ordered Nb2Mo0.5W0.5CN2 (Cm); HSE06 hybrid DFT; calculated VBM–CBM gap: 0.00 eV
ZrTaSi (P-62m); DFT-LDA; mean density of states in a window of roughly ±0.2 eV centred on E_F: 0.926 states/eV per atom